Simulation summary

Q: What does B3LYP-D4/C-PCM give for the second transition state in the aqueous cleavage of the Si-O bond of Si-OH at a corner of the cage Si4O6, whose other corners bear H (a cluster model of SiO2) by F⁻ (3 further explicit waters, etchant at 1 mol/L, associative path; at this point: Si-O breaks and H transfer)?
A: The Si–O distance to the leaving group is 2.903 angstrom and the imaginary frequency (absolute value) is 50 cm⁻¹.

Task: estimate the LAK on r2SCAN geometries result for an O atom (bonded to 4 Zn at 1.93 to 2.12 Å) in amorphous Ga-Zn-O with Ga:Zn = 1:5 (no defects, quench #5) (remark: such values missed their lab check; a learned potential made the glass).
Answer: C_Q(¹⁷O) 2.02 MHz

Q: What does r²SCAN give for an In atom (bonded to 5 O; 3.90 Å from the defect) at an O vacancy (charge 0; the missing O was bonded to 2 In and 1 Ga; nearest metals In at 1.7 Å, Ga at 1.9 Å, In at 2.4 Å, In at 3.4 Å and In at 3.4 Å) in amorphous In-Ga-O with In:Ga = 2:1 (remark: not checked against measurements; a learned potential made the glass; it may ionize in a larger cell; with the core hole its sign may differ)?
A: The initial-state indium 1s core-electron binding energy minus its mean value in the film without defects is 0.34 eV and the In 1s binding energy shift without final-state effects, relative to the same atom in the absence of the defect is 0.01 eV.

Q: What does RPBE on r2SCAN geometries give for one impact of a neutral 25 eV Ar atom on fluorinated monoclinic HfO2(-111), with 18.3 F per nm² (incident at 55° from the normal, on a line that passes 1.61 Å from F 1.2 Å above the top and 1.79 Å from F 0.3 Å above the top, slab at 0 K, at the moment of the greatest force on the projectile) (remark: not checked against measurements; one trajectory, not a mean)?
A: The E$_{pot}$ relative to the resting slab plus the isolated projectile is 10.44 eV.

Q: What does r2SCAN-D4/SMD//B3LYP-D4 with no outer waters give for the aqueous conversion of [Sn(NO3)2(H2O)2] (roughly pentagonal pyramidal, singlet, ligand bound by 4 O) to [Sn(NO3)2(H2O)] (seesaw, singlet, ligand bound by 3 O) (balanced by liquid water; ligand, in any protonation state: nitrate) (remark: not checked against measurements)?
A: The standard-state Gibbs free energy change (25 °C) is -1.9 kJ mol⁻¹.

Q: What does PBEsol on rescaled r2SCAN geometries give for the H-N pair (interstitial H and interstitial N) in Nb [Im-3m] (108-site supercell, 2.17 Å apart, sharing 3 host neighbours, H beside 4 Nb, N beside 6 Nb) (remark: not checked against measurements; the interaction reaches far, so further shells and periodic images may matter)?
A: The E$_{b}$ (positive if bound) is -0.423 eV.

Task: estimate the LAK on r2SCAN geometries result for an O atom (bonded to 1 Ga and 3 Zn at 1.90 to 2.22 Å) in amorphous In-Ga-Zn-O (In:Ga:Zn = 1:3:6) (no defects, quench #7) (remark: such values missed their lab check; a learned potential made the glass).
Answer: C_Q(¹⁷O) -2.92 MHz

Task: estimate the r2SCAN+rVV10 result for P on N's site beside a vacancy of N in free-standing monolayer h-BN (remark: the conduction band edge is a weakly bound state; such values missed their lab check).
Answer: charge-state transition level (+/0) under the CBM 4.04 eV and charge-state transition level (0/-) under the CBM 1.72 eV

Q: What does LAK on r2SCAN geometries give for an O atom (bonded to 2 In and 2 Ga at 1.94 to 2.44 Å) in amorphous In-Ga-Zn-O (In:Ga:Zn = 1:2:1) (no defects, quench #8) (remark: such values missed their lab check; a learned potential made the glass)?
A: The C_Q(¹⁷O) is 4.98 MHz.

Task: estimate the rev-vdW-DF2//r2SCAN+rVV10 result for the clean GaAs(110) surface after uptake of 13.3 F atoms/nm² (1.35 nm² supercell) (remark: a rebuilt layer, which a real surface needn't reach; r2SCAN+rVV10 missed its lab check on level shifts).
Answer: vacuum level shift relative to the unmodified surface, referenced to the electrostatic potential deep in the slab 1.72 eV

Q: What does HSE06 give for Ge replacing La (Ge$_{La}$) in A-type lanthana (μ$_{tot}$(q = -1) = 0 μB, μ$_{tot}$(q = -2) = 1 μB) (remark: one charge is never the lowest (negative U))?
A: The charge-state transition level (-/2-) referenced to the VBM is 4.78 eV and the charge-state transition level (-/2-) under the CBM is 0.46 eV.

Q: What does LDA give for a bilayer of ZrSSe (S-Zr-Se from the bottom) on HfSe2 in AbC CbA stacking (sites lettered from the bottom, anions in capitals, strained to a common lattice) (remark: not checked against measurements; rough, as the gap is nearly or fully closed)?
A: The ΔE vs. AbC AcB stacking is 46.86 meV per unit cell, the spacing of the atomic planes bounding the van der Waals gap is 3.393 angstrom and the electrostatic potential of the top vacuum region relative to the bottom one is -172.6 mV.